We ran r2SCAN+U on a (10-10)-oriented surface of trigonal YCrTeO6 (P-31c, trigonal) (terminated by Cr (out of CrTe) over a half layer of O, a half layer of O, Te (out of CrTe) and Y2O4) and found that its γ_surf is 1.50 J/m^2.